Calculated properties

orthorhombic Si₂GeO₆ (space group C222) | LDA | electron effective mass 0.54 m_e